formula	space group	system	theory	remark	result
rutile-type iridium dioxide	-	-3% uniaxial deformation along [001]	GGA-PBEsol	-	density of states within about 0.2 eV of the Fermi energy 0.470 states/eV per atom; strain energy 15.04 meV atom⁻¹; uniaxial stress (+ tensile, − compressive) -14.61 GPa
CuTa₂	P4/mmm	-	r²SCAN	-	density of states within about 0.2 eV of the Fermi energy 0.603 states/eV per atom; mean Fermi speed 4.620 10⁵ m/s
Na4RuPtSb4	C2/m	-	r²SCAN	-	density of states within about 0.2 eV of the Fermi energy 0.350 states/eV per atom
NiFeMn₂	P4/mmm	biaxially strained by +1.5% in the (100) plane	WC	doubtful	density of states within about 0.2 eV of the Fermi energy 1.418 states/eV per atom; mean Fermi speed 2.580 10⁵ m/s
Au₃Sb₂Sn	Cmmm	-	r²SCAN	-	density of states within about 0.2 eV of the Fermi energy 0.427 states/eV per atom
Nb2CGa MAX phase	P63/mmc	-	r²SCAN+SOC	-	density of states within about 0.2 eV of the Fermi energy 0.423 states/eV per atom
SrBaRhO4	I4mm	-	GGA-PBE	doubtful	density of states within about 0.2 eV of the Fermi energy 0.501 states/eV per atom; spin polarisation in the vicinity of the Fermi level -36.17 %; maximum spin magnetic moment on a single atom 0.571 μB
lithium monoboride (LiB)	P6₃/mmc	[0001], [11̄00] shear strain component = +4.5%	GGA-PBEsol	-	density of states within about 0.2 eV of the Fermi energy 0.142 states/eV per atom; strain energy 0.516 meV atom⁻¹; shear stress σs 0.320 GPa